First-principles data

Compound & Case & Theory & Remark & Result \\
\hline
Ir(111), with a quarter layer of O in fcc hollows (2×2) & surface Ir atom (bonded to 9 Ir, and to C of the adsorbate; 1.2 Å below the adsorbate-free surface's top heavy atom) beside intact adsorbed CH3, coverage 0.98 per nm² & r2SCAN ΔSCF on r2SCAN+rVV10 geometries & - & BE(Ir 4f7/2) relative to the Fermi edge with single-line experimental calibration 60.35 eV; XPS chemical shift of Ir 4f7/2 from the substrate component -0.46 eV; initial-state term of ΔEB(Ir 4f7/2) relative to the substrate line -0.57 eV; Ir 4f7/2 final-state shift vs. the substrate line 0.11 eV \\
wurtzite gallium mononitride & pair made of a substitutional beryllium impurity at the gallium site and a gallium monovacancy (BeGa–VGa), total magnetization (μB): 2 for q = +2, 1 for q = +1 & DFT-r2SCAN & the same atoms are lower as another defect; such energies were too low in their lab check & vertical emission energy for radiative capture of an electron by the defect in charge state +2 1.71 eV; vertical optical transition energy for hole ionization at q = +2 0.65 eV \\